{"compound": "O(2×1)/W(110) with threefold-hollow adsorption at θ_O = 0.5", "system": "surface W atom (bonded to H, O and 10 W; 1.2 Å below the adsorbate-free surface's top heavy atom) beside reacted EtSH (split into C2H5S (on W) and H (on W)), coverage 0.88 × 10¹⁴ cm⁻²", "method": "PBEsol ΔSCF on r2SCAN+rVV10 geometries", "remark": "its lab check passed, but had no case like this; other products may be lower", "W 4f7/2 binding energy (referenced to the Fermi level, calibrated to one measured line) [eV]": 31.52, "W 4f7/2 CLS relative to the substrate component [eV]": 0.13}